DFT results

Formula; Space group; Case; Theory; Remark; Result
Ag2CaSiSe4(100) slab; I222, #23; d_slab = 7.0 Å; HISS; -; ionization potential 6.42 eV
Zn3Be2SSe4(100) slab; I-4m2, #119; d_slab = 7.6 Å; hybrid DFT (HSE06); -; calculated electronic band gap 3.18 eV
VWO4(110) slab; I41md, #109; d_slab = 9.4 Å; hybrid DFT (HSE06); doubtful; electron affinity 4.90 eV
NiSr4O6; R-3c, #167; neutral V_Sr defect (6-fold site), calculated in a cell of 44 atoms; DFT-PBEsol; -; "net spin magnetization integrated over the cell 1.979 μ_B; maximum atom-resolved spin moment 0.178 μ_B"